Calculated properties

r²SCAN + T-matrix run on 3C-SiC in F-43m, Cl on C's site, charge +3 (remark: not checked against measurements; the defect's scattering is probably a little low; a charged defect's resonance can depend on the cell's size) finished: lowest resonance frequency of phonon scattering from scattering phase shifts, sharp and broad resonances alike = 7.1 THz